Calculated properties

According to DFT-r2SCAN, the (110) facet of Li<sub>2</sub>Cu<sub>3</sub> (I4/mmm, #139) has a surface formation energy of 1.01 J/m².

At the DFT-r2SCAN level, the (110) facet of Ti<sub>4</sub>Al<sub>5</sub> (I4/mmm, #139) shows a surface formation energy of 1.95 J/m².

At the DFT-r2SCAN level, the (100) surface of Ga2AlAsTe3 (Cm) (remark: may be polar) shows a surface formation energy of 0.42 J/m².

At the DFT-r2SCAN level, the (151) surface of Th2Au3Al4Si2 (Cmmm) shows a surface formation energy of 1.36 J/m².

At the DFT-r2SCAN level, the (01-12) surface of rhombohedral Ca3SiO5 (R3m) shows a surface formation energy of 1.26 J/m².

According to DFT-r2SCAN, the (130) facet of ScPdZn (Cmcm, #63) has a surface formation energy of 1.31 J/m².

According to DFT-r2SCAN, the (100) facet of TiSn<sub>4</sub>O<sub>10</sub> (P-1, #2) has a surface formation energy of 1.34 J/m².

According to r2SCAN+rVV10, the (21-31) facet of Ge<sub>4</sub>TeSe<sub>3</sub> (R3m, #160) (remark: perhaps lowered by a distortion) has a surface formation energy of 0.40 J/m².